First-principles data

RPBE ΔSCF on r²SCAN+rVV10 geometries run on bare (010) surface of NiSi (space group Pnma, b < a and b < c), surface Ni atom (bonded to 4 Si, and to C and Al of the adsorbate; 0.3 Å above the adsorbate-free surface's top heavy atom) beside intact adsorbed AlMe2(OiPr), 0.44 nm⁻² coverage (remark: its lab check passed, but had no case like this; the thin slab distorts; the surface is metastable, as it has a lower form; at best metastable, as a reacted form is lower) finished: core-level Ni 2p3/2 binding-energy shift (relative to the substrate's own line) = -0.81 eV
r²SCAN ΔSCF on r²SCAN+rVV10 geometries run on clean Ni(111) surface, surface Ni atom (bonded to 9 Ni, and to N of the adsorbate; 0.1 Å above the adsorbate-free surface's top heavy atom; one of 2 alike) beside the adsorbed product of the step N2H4 → NHNH2* + H* (N2H4 dissociates at a bond to H), 1.20 nm⁻² coverage (remark: the product may have lower forms; about the mean of a spin-split line) finished: core-level Ni 2p3/2 binding-energy shift (relative to the substrate's own line) = 0.03 eV, initial-state part of the Ni 2p3/2 shift (relative to the substrate's own line) = -0.12 eV, final-state (screening) part of the Ni 2p3/2 shift (relative to the substrate's own line) = 0.15 eV